{"formula": "YPd6Pb", "sg": "Fm-3m", "xc": "PBEsol", "phonon-limited resistivity along the most conductive direction at 300 K [μΩ cm]": 13.19, "ratio of the largest to the smallest principal resistivity": 1.00, "Ziman resistivity ρe-ph at T = 77 K [μΩ cm]": 2.44, "temperature coefficient of resistivity (TCR) due to electron-phonon scattering at 300 K [% per K]": 0.35, "Drude relaxation time at 300 K [fs]": 41.8, "ħω_p (PBEsol) [eV]": 2.98}